First-principles data

InLiSSe [I2₁2₁2₁, no. 24], [100] axis strained uniaxially by +1.5%
functional: HSE
calculated Eg (direct): 2.895 eV

CsRbMg2As2 [P4mm], on the lattice of CsRbMg2P2
functional: GGA-PBEsol
calculated Eg (direct): 1.428 eV

InZr₃B₄ [Pmmm, no. 47]
functional: GGA-PBEsol
bulk elastic modulus: 162 GPa

LuZn2In [Fm-3m]
functional: DFT-LDA
calculated VBM–CBM gap: 0.00 eV

Tl₂KRbS₂ [Pm, no. 6]
functional: r²SCAN
calculated VBM–CBM gap: 1.88 eV

MgPb₄Se₂Te₃ [R3m, no. 160]
functional: GGA-PBEsol
calculated Eg (direct): 0.546 eV

Zn₄SSe₃ [I-42m, no. 121], uniaxial [001] strain of +2%, laterally clamped
functional: r2SCAN+rVV10+SOC
E(ε) − E(0): 2.561 meV per atom
uniaxial stress (tension positive): 1.882 GPa

Pt₁₀RhIr [I4/mmm, no. 139], pressure: 4.5 GPa
functional: HSE
average DOS within approximately ±0.4 eV of the Fermi level: 1.091 states/eV per atom

Al₃Rh [Pm-3n, no. 223]
functional: GGA-PBEsol
lowest q = 0 optical phonon frequency ν_opt (minus sign if imaginary): 124.5 1/cm
electron-phonon interaction constant lambda: 0.135
electron mean free path at 300 K: 19.49 nm

Mg4RhAg [P4/mmm], at 4.5 GPa
functional: PET-OMAD-S (machine-learned potential)
mean atomic volume: 16.6 Å3/atom

InAlW₂O₈ [Cm, no. 8]
functional: DFT-LDA
remark: doubtful: it includes the strain energy of another functional's geometry
formation energy: -2.53 eV per atom

wurtzite BeO [P63mc], -1.5% uniaxial strain along [0001]
functional: WC
E(ε) − E(0): 2.298 meV per atom
uniaxial stress (tension positive): -6.688 GPa